Calculated properties

Formula & Case & Theory & Remark & Energy change on moving the solute from an interstitial site in bulk Ag to the segregation site [eV] \\
\hline
H-doped Ag Σ5 (210)[001] symmetric tilt grain boundary (fcc) & ground-state interstitial site, Γ = 1/0.75 atoms/nm² & r²SCAN & this method missed its lab check & -0.14 \\